DFT results

| formula | system | method | remark | electronic energy of the sixth intermediate relative to the separated reactants (adduct) [kJ/mol] | electronic energy of the seventh transition state relative to the separated reactants (Si-N breaks) [kJ/mol] | ΔE_el(separated reactants → product complex) [kJ/mol] |
|---|---|---|---|---|---|---|
| the aqueous cleavage of the Si-N bond of Si(NH2)F2-NH2 (a cluster model of silicon nitride) by F⁻ | 3 further explicit waters, etchant at 1 mol/L, associative path | ωB97M-V/SMD//B3LYP-D4 | this method missed its lab check | -84.7 | -67.2 | -148.6 |